When Fe(Ir) in Ca4Ir (No. 221) (on 1 of 8 sublattice sites) is calculated with PBEsol+DMFT, the maximum PM-phase persistent d-shell moment is 2.228 Bohr magnetons and the max. d-shell μ_inst is 2.369 Bohr magnetons.
We ran DFT-PBEsol on Sc substituting for Ta (next to 12 Co) in Ta3RhCo8 (P2/m) (1 in 6) and found that its substitutional energy is 0.73 eV.
When NbW2S4Te2 (No. 8) is calculated with DFT (r2SCAN) (remark: doubtful: it includes the strain energy of another functional's geometry), the E_form is -0.74 eV/atom.
We ran DFT (LDA) on IrCo3Ni2 (No. 156) (remark: doubtful: it includes the strain energy of another functional's geometry) and found that its E_form is 0.10 eV/atom.